First-principles data

Calculations on TaVRu2 (P4/mmm, tetragonal) with PBE yield a net magnetic moment μ of 0.36 μB/atom.

Calculations on NbTcB (Pmma, orthorhombic) with r²SCAN yield a formation enthalpy of -0.64 eV atom⁻¹.

With r²SCAN+rVV10, we obtain for Ba3Au4Se4F2 (I-42m) a formation enthalpy of -1.75 eV atom⁻¹.

Calculations on MnFeO(BO3) (Pnma, orthorhombic) with r²SCAN+U yield a volume per atom of 10.2 Å³/atom.

Calculations on SrNi5 (F-43m) with r²SCAN yield a D_calc of 7.53 g/cm3, an E_hull (compound itself excluded from the hull) of 282 meV/atom, an atomization energy per atom of 3.91 eV atom⁻¹ and an electronic density of states at the Fermi level N(EF) of 1.00 per eV per atom.

With PBE, we obtain for TiTa2V3 (R-3m, rhombohedral) a D_calc of 9.97 g/cm3, an atomization energy per atom of 6.30 eV atom⁻¹ and an electronic density of states at the Fermi level N(EF) of 1.64 per eV per atom.

With HSE06, we obtain for In2TiBr6 (Fm-3m, cubic) a calculated bandgap of 2.05 eV.

Calculations on NaLi2N (R-3m, rhombohedral) with HSE06 yield a calculated bandgap of 0.50 eV.